Simulation summary

RPBE//rev-vdW-DF2 run on adsorbed SiH2Cl on the silicon-terminated (10-12) surface of NbSi2 already bearing 7.8 CH3O per square nanometer, supercell area of 1.53 nm² (remark: the same calculation in rev-vdW-DF2 missed its lab check on clean surfaces; the surface itself rearranges) finished: formation energy (gas-phase references: SiH4, HCl, H2) = 0.42 eV, adsorption energy relative to that on the clean surface (positive = destabilized) = 1.44 eV
HISS run on V_Si defect in the near-interface region of SiO2-on-Si0.5Ge0.5(001) with Si0.5Ge0.5 pseudomorphically strained to Si, in Si0.5Ge0.5, 4.9 Å off interface 1, site with 2 Ge and 2 Si bonds, E_F − E_VBM(Si0.5Ge0.5) = 0, Si as reservoir (remark: one site in one model; the defect moves or rebonds away from this site; not checked against measurements) finished: defect formation energy in charge state -3 = 6.15 eV
RPBE//rev-vdW-DF2 run on CH3CC adsorbate on Al/Cu-terminated θ-phase CuAl2(101) (remark: the same calculation in rev-vdW-DF2 missed its lab check) finished: formation energy relative to CH4(g) and H2(g) = 4.87 eV
r2SCAN run on O vacancy near the interface of a HfO2 and SiO2 bilayer on Si(001), HfO2 outermost, 1.7 Å into the amorphous SiO2 from interface 3, the second interface of SiO2 with HfO2, at a site bonded to 2 Si, Fermi level at the VBM of Si, against O2 molecules (remark: one site in one model; not converged with the cell's size; not checked against measurements) finished: defect formation energy in charge state +2 = 6.54 eV
optB88-vdW//rev-vdW-DF2 run on Al/Ni-terminated NiAl(110) precovered with 3.0 (EtCp) per nm², with AlH(CH3) adsorbed, supercell area of 1.64 nm² (remark: the same calculation in rev-vdW-DF2 missed its lab check on clean surfaces; an adsorbed state may be short-lived) finished: formation energy referenced to solid aluminum and CH4 gas = 0.06 eV
HSE06 (relaxed in HSE06) run on F on O's site in amorphous InGaZnO4 of low density (4.75 g/cm³), at an O site originally bonded to Zn at 1.95 Å, Zn at 2.00 Å, Zn at 2.05 Å, In at 2.06 Å, Fermi level at the conduction band minimum, against ½F2 and ½O2 (remark: a learned potential made the glass; not checked against measurements; one site in one model) finished: formation energy in charge state +1 = -1.16 eV
RPBE//rev-vdW-DF2 run on SiF2N(CH3)2 adsorbed on a Si-terminated ZrSi2(021) slab (axes c < a < b) (remark: the same calculation in rev-vdW-DF2 missed its lab check) finished: E_form relative to CH4, NH3, SiH4, HF and H2 gases = -0.64 eV
r2SCAN run on substitutional Sn on an In site near the amorphous HfO2/amorphous In3GaZn2O8 interface, 1.8 Å into the amorphous In3GaZn2O8 from interface 2, at a site bonded to 6 O, Fermi level at the VBM of amorphous In3GaZn2O8, against grey Sn and tetragonal In (remark: one site in one model; not checked against measurements) finished: defect formation energy in charge state +1 = -1.08 eV
RPBE//rev-vdW-DF2 run on c-C(CH3)(SiH2)CHCHCHCH adsorbed on HfSi(210) with Si termination (cell axes b < c < a) (remark: the same calculation in rev-vdW-DF2 missed its lab check) finished: formation energy (gas-phase references: CH4, SiH4, H2) = 7.43 eV
HSE06 run on V_O defect in amorphous In-Ga oxide, In/Ga = 2/1, site-averaged (5 sites), O site coordinated by 3 In + 1 Ga, E_F = E_CBM, reference ½O2 (remark: a learned potential made the glass; not checked against measurements) finished: formation energy in charge state +2 = 2.42 eV
rev-vdW-DF2 run on CHOH adsorbed on Ru(10-15) precovered with 1.8 acac per nm², 1.69 nm² cell, acac: acetylacetonate (remark: this method missed its lab check on clean surfaces) finished: formation energy (gas-phase references: CH4, H2O, H2) = 0.80 eV
HSE06+D3(BJ) run on an O vacancy near the interface of amorphous Al2O3 on monolayer WSe2, 4.3 Å into the amorphous Al2O3 from interface 2, at a site bonded to 3 Al, Fermi level at the VBM of monolayer WSe2, against O2 molecules (remark: one site in one model; not checked against measurements) finished: defect formation energy in charge state +1 = 5.01 eV, defect formation energy in charge state 0 = 6.27 eV
rev-vdW-DF2 run on CH2CH2OH adsorbed on Ir(111) precovered with 2.9 CH2CHCH2 per nm², 1.03 nm² cell (remark: this method missed its lab check on clean surfaces) finished: formation energy (gas-phase references: CH4, H2O, H2) = 1.51 eV, adsorption energy relative to that on the clean surface (positive = destabilized) = 0.36 eV
r2SCAN run on V_O in amorphous In-Sn-Zn-O (In:Sn:Zn = 3:1:2 at. ratio), site mean, E_F set to the CBM, μ = ½E(O2) (remark: a learned potential made the glass; not checked against measurements; some of its traps are shallow in r2SCAN, and may ionise in a larger cell; at some sites another trap is over 1 eV lower) finished: formation energy in charge state 0 = 3.36 eV
RPBE//rev-vdW-DF2 run on CH3CH(CH2)O on Si/Ti-terminated Ti5Si3(0001) (remark: the same calculation in rev-vdW-DF2 missed its lab check; the program warned about an electronic state; some starts fell apart, so it may be short-lived) finished: formation energy (gas-phase references: CH4, H2O, H2) = 1.74 eV
r2SCAN+rVV10//rev-vdW-DF2 run on cyclo[C(O)CHCHCHCHCH]* on Rh(100) (remark: the same calculation in rev-vdW-DF2 missed its lab check) finished: formation energy (gas-phase references: H2O, CH4, H2) = 4.95 eV
HSE06 run on In on Al's site near the interface of Al2O3 on As-terminated In0.5Ga0.5As(001), 5.1 Å into the amorphous Al2O3 from interface 1, the upper As-terminated (001) face of In0.5Ga0.5As against Al2O3, at a site bonded to 5 O, Fermi level at the VBM of In0.5Ga0.5As, against tetragonal In and fcc Al (remark: one site in one model; includes a wider rearrangement of the stack; not converged with the cell's size; a hybrid's energy for a metal is a doubtful reference; not checked against measurements) finished: defect formation energy in charge state -2 = 5.79 eV
optB88-vdW//rev-vdW-DF2 run on CH2C(CH2)NCH–NiSi(010) adsorption system (nickel/silicon surface termination, Miller indices in the b < a < c setting) (remark: the same calculation in rev-vdW-DF2 missed its lab check) finished: formation energy (gas-phase references: CH4, NH3, H2) = 3.58 eV
HSE06 run on an Al vacancy near the interface of SiO2 on the polar faces of Al0.25Ga0.75N, 1.4 Å into the Al0.25Ga0.75N from interface 2, the N face, (000-1), of Al0.25Ga0.75N against SiO2, at a site bonded to 4 N, Fermi level at the VBM of Al0.25Ga0.75N, against fcc Al (remark: one site in one model; the defect moves or rebonds away from this site; includes a wider rearrangement of the stack; a hybrid's energy for a metal is a doubtful reference; not checked against measurements) finished: defect formation energy in charge state +4 = 4.92 eV, defect formation energy in charge state +3 = 4.63 eV, defect formation energy in charge state +1 = 7.03 eV, defect formation energy in charge state 0 = 8.90 eV
optB88-vdW//rev-vdW-DF2 run on Ir(CH2CHCH2)(CH2CCH2) adsorbed on Si-terminated IrSi(011) (axes b < a < c) precovered with 15.3 Si per nm², 1.57 nm² cell (remark: the same calculation in rev-vdW-DF2 missed its lab check on clean surfaces; the surface itself rearranges; the layer is metastable) finished: formation energy, ΔE_form, using solid Ir, CH4 gas and H2 gas as references = 4.12 eV
HSE06 run on hydrogen-occupied oxygen vacancy (one H) in a-In-Al-Zn-O, metal atomic ratio In:Al:Zn = 3:1:2, mean over sites, E_F = E_c, versus ½O2 and ½H2 (remark: a learned potential made the glass; not checked against measurements) finished: formation energy in charge state +1 = 3.19 eV
r2SCAN+rVV10//rev-vdW-DF2 run on Zr(C2H5)F3 adsorbed on Al-terminated D023-ZrAl3(110) (remark: the same calculation in rev-vdW-DF2 missed its lab check) finished: E_form using solid Zr and CH4, HF and H2 gases as references = -5.98 eV
RPBE//rev-vdW-DF2 run on adsorbed OH on Mo(110) with preadsorbed CO at 12.5 per nm², supercell area of 1.12 nm² (remark: the same calculation in rev-vdW-DF2 missed its lab check on clean surfaces) finished: formation energy relative to H2O(g) and H2(g) = 0.14 eV, adsorption energy relative to that on the clean surface (positive = destabilized) = 1.02 eV
r2SCAN run on H_i near the a-HfO2/a-In2O3 interface, 2.3 Å inside a-In2O3 from interface 1, coordinated by 1 O (q = +1) or 2 In (q = -1), E_F = E_V of a-In2O3, H2 molecule reference (remark: one site in one model; its depth differs with its charge; not checked against measurements) finished: defect formation energy in charge state -1 = 2.87 eV
r2SCAN+rVV10//rev-vdW-DF2 run on Ni(cyclo[CCHCHCHCH]) adsorbed on Si-terminated NiSi2(111) precovered with 15.6 Ni per nm², supercell area of 1.15 nm² (remark: the same calculation in rev-vdW-DF2 missed its lab check on clean surfaces) finished: formation energy, ΔE_form, using solid Ni, CH4 gas and H2 gas as references = 6.10 eV
rev-vdW-DF2 run on SiH2CH3 adsorbed on Ni-terminated δ-Ni2Si(100) (axes b < a < c) precovered with 5.7 Cl per nm², 1.05 nm² cell (remark: this method missed its lab check on clean surfaces; the layer rearranges into a higher form than its reference, and a lower one may exist) finished: formation energy (gas-phase references: CH4, SiH4, H2) = -1.12 eV, adsorption energy relative to that on the clean surface (positive = destabilized) = 0.63 eV
RPBE//rev-vdW-DF2 run on PH2 on η2-CuAl(001) with mixed Al/Cu termination (cell axes ordered b < c < a) (remark: the same calculation in rev-vdW-DF2 missed its lab check) finished: formation energy relative to PH3(g) and H2(g) = -0.86 eV
HSE06+D3(BJ) run on O vacancy near the interface of amorphous Al2O3 on one-layer MoS2, interface 1, 2.1 Å into a-Al2O3, site CN = 3 (Al), ε_F at VBM of ML-MoS2, μ set by the O2 molecule (remark: one site in one model; a nearby site is lower; a lower state of another sort isn't counted; includes a wider rearrangement of the stack; not converged with the cell's size; an unsure charge correction; a lower structure may be missing; not checked against measurements) finished: defect formation energy in charge state +2 = 1.66 eV
r2SCAN run on interstitial H near the interface of Hf0.5Zr0.5O2/SiO2 on Si(001), 0.7 Å into the amorphous SiO2 from interface 1, the upper (001) face of Si against SiO2, bonded to 2 Si at charge +1, bonded to 1 Si at charge -1, Fermi level at the VBM of Si, against H2 molecules (remark: one site in one model; its depth differs with its charge; not checked against measurements) finished: defect formation energy in charge state +1 = 0.72 eV
optB88-vdW//rev-vdW-DF2 run on CH3CH(CH3)NCHCNC(CH3)CH3 on Co/Si-terminated CoSi2(110) (remark: the same calculation in rev-vdW-DF2 missed its lab check) finished: formation energy (gas-phase references: CH4, NH3, H2) = 6.19 eV
optB88-vdW//rev-vdW-DF2 run on CH3N(CH2)CH2CH2N(CH3)CH3 on Al/Co-terminated CoAl(110) with 4.4 preadsorbed AlCl per nm², supercell area of 0.91 nm² (remark: the same calculation in rev-vdW-DF2 missed its lab check on clean surfaces) finished: formation energy (gas-phase references: CH4, NH3, H2) = 4.82 eV, adsorption energy relative to that on the clean surface (positive = destabilized) = 0.11 eV
HSE06 run on an N vacancy near the interface of Si3N4 on Si(001), 2.1 Å into the amorphous Si3N4 from interface 1, at a site bonded to 3 Si, Fermi level at the VBM of Si, against N2 molecules (remark: one site in one model; a lower state of another sort isn't counted; not checked against measurements) finished: defect formation energy in charge state +1 = 3.20 eV